Calculated properties

r2SCAN with HSE06 band edges run on Mg2V2O7 [P-1], interstitial O, in the growth that favours it most finished: formation energy for EF in the middle of the band gap = 2.48 eV
r2SCAN+rVV10 with HSE06 band edges run on ZnInGeAs3 [Cm], C_As center, 2a (0.51, 0, 0.23), allowed μi giving the lowest defect ΔHf finished: formation energy for EF in the middle of the band gap = 2.31 eV